Computed values

Q: What does r²SCAN give for Sr4Ca3Zn (P4/mmm, no. 123)?
A: The Sr–Zn nearest-neighbor distance is 3.39 Å, the nearest-neighbour spacing d(Sr–Sr) is 3.70 Å and the nearest-neighbour spacing d(Ca–Ca) is 4.02 Å.

Task: estimate the r²SCAN result for Ir4PdGa5 (P4/mmm, no. 123).
Answer: Ir–Ga nearest-neighbor distance 2.62 Å and Pd–Ga nearest-neighbor distance 2.70 Å